Computed values

| crystal | system | method | remark | change in work function on coating [eV] |
|---|---|---|---|---|
| clean Al(111) | ordered monolayer of the amine C18H39N (R-NH2 → RNH2*, R = octadecyl), packing density 4.15 molecules/nm², 2 per supercell | BEEF-vdW on rev-vdW-DF2 geometries | this kind of calculation missed its lab check; such changes were mostly too negative; a thicker slab binds a little more weakly; its size may be too small, as electrons may leak into the layer | -2.47 |